r2SCAN+rVV10 gives Bi3Te4O10Cl5 in C2/m, No. 12 an electron band mass of 0.67 m_0.

r²SCAN gives intermetallic Mg2PdAg in Fm-3m, No. 225 a ħω_p (intraband, unscreened) of 8.31 eV, a lowest plasmon frequency of 7.77 eV, a plasmonic figure of merit −ε′/ε″ at 633 nm of 4.3, a solar absorptance of an opaque sample of 17 %, a daylight transmittance of a 10 nm film of 54 % and an average interband dielectric loss factor ε″ over the 800–2500 nm band of 13.